Compound & Space group & Theory & Result \\
\hline
ordered In$_{0.5}$Ga$_{0.5}$As & R$\bar{3}$m, No. 166 & vdW-DF-cx & density of states within about 0.4 eV of the Fermi level 0.066 states/eV per atom \\
Pt$_{5}$Ga & P$\bar{1}$, No. 2 & hybrid DFT (HSE06) & density of states within about 0.4 eV of the Fermi level 0.637 states/eV per atom \\
HfZr$_{5}$Ga$_{3}$N$_{3}$ & Cm, No. 8 & DFT (PBEsol) & density of states within about 0.4 eV of the Fermi level 0.376 states/eV per atom; shear modulus (Hill average) 99.66 GPa; Young's modulus (Hill average) 246.5 GPa; highest zone-centre vibration of the computed cell 543.7 cm⁻¹; energy of mixing from Hf2GaN and Zr2GaN in the R3m structure 0.429 meV/atom; Poisson's ratio (Hill average) 0.237 \\
Pd$_{2}$CuAgSn$_{8}$ & I4/mmm, No. 139 & OFR2 & density of states within about 0.4 eV of the Fermi level 0.419 states/eV per atom \\
NiAl & Pmmn, No. 59 & hybrid DFT (HSE06) & density of states within about 0.4 eV of the Fermi level 0.318 states/eV per atom \\
Zr$_{3}$Te$_{2}$S$_{2}$Se$_{2}$ & Cm, No. 8 & rVV10 & density of states within about 0.4 eV of the Fermi level 0.249 states/eV per atom; highest zone-centre vibration of the computed cell 286.4 cm⁻¹ \\
BaSr2Sc3Sn3H3 & R32 & DFT (r2SCAN) & density of states within about 0.4 eV of the Fermi level 0.370 states/eV per atom \\
VCuAs & P4/nmm, No. 129 & DFT (r2SCAN) & density of states within about 0.4 eV of the Fermi level 0.565 states/eV per atom; highest zone-centre vibration of the computed cell 335.6 cm⁻¹ \\
Au$_{2}$NaAg$_{5}$ & Cmmm, No. 65 & BEEF-vdW & density of states within about 0.4 eV of the Fermi level 0.270 states/eV per atom \\
TiV$_{5}$ & P2/m, No. 10 & DFT (r2SCAN) & density of states within about 0.4 eV of the Fermi level 1.580 states/eV per atom \\
Sn$_{4}$Ge$_{7}$C & P3m1, No. 156 & hybrid DFT (HSE06) & density of states within about 0.4 eV of the Fermi level 0.143 states/eV per atom \\
ordered CdPbP$_{0.5}$Sb$_{1.5}$ & C2, No. 5 & TM & density of states within about 0.4 eV of the Fermi level 0.157 states/eV per atom \\